Computed values

We ran HSE06-D3(BJ)//r²SCAN+rVV10 on the reaction F* + H* → HF(g) (recombinative desorption) at an adatom and the nearest rest atom (Ge-F and Sn-H) on otherwise clean Ge(111)-(2×2) with adatoms (1.66 nm² supercell) (remark: r2SCAN+rVV10 missed its lab check on barriers) and found that its activation energy is 1.30 eV and its E_a,rev (from adsorbed products) is 0.84 eV.